* ZrGe2N4 (R3m): PET-OMAD-S+D3(BJ) (machine-learned potential) (remark: without LO-TO splitting) top zone-centre optical mode 883 cm^-1